DFT results

In_Au in intermetallic AuAl2 (Fm-3m) was studied in r2SCAN, where its net Bader charge of indium equals -2.20 e, its μ(In) equals 0 Bohr magnetons, its V_rel equals 9.2 Å^3 and its closest In-Al contact equals 2.75 angstrom.
Within HSE06, In on P's site in zinc-blende InP (F-43m) (net spin 1 μB at charge -1 and 0 μB at charge -2) (remark: such barriers missed their lab check, and real ones can be far lower) is found to have a ΔEb for electron capture, q = -1 (classical, from potential energy curves along the configuration coordinate) of 0.04 eV, a Marcus activation energy for electron capture by the defect in charge state -1 of 0.04 eV and a Marcus activation energy for hole capture by the defect in charge state -2 of 1.11 eV.
One impact of a neutral 25 eV Ar atom on β-Si3N4(0001) with F and NH coverages of 6.0 and 6.0 nm⁻² (incident along the normal, aimed at a point 0.1 Å from the highest Si atom, on a line that passes 0.93 Å from F 1.1 Å above the top and 0.10 Å from Si 0.1 Å below the top, slab at 0 K, at the moment of the greatest force on the projectile) was studied in RPBE on r²SCAN geometries (remark: not checked against measurements; one trajectory, not a mean), where its potential energy relative to the slab at rest and the projectile at infinity equals 7.22 eV.
A surface Al atom (bonded to 4 O; 1.9 Å below the adsorbate-free surface's top heavy atom) beside the adsorbed product of the step SiCl3* → SiCl2* + Cl* (earlier: Si2Cl6 dissociates at its bond to SiCl3; SiCl3 = trichlorosilyl) on clean α-Al2O3(0001) surface (coverage 0.73 per nm²) was studied in r²SCAN on r²SCAN+rVV10 geometries (remark: the product may have lower forms), where its Q_Bader of Al (ground state) equals 2.48 e and its Bader charge on Al in the core-hole state, including the charge of the hole equals 2.91 e.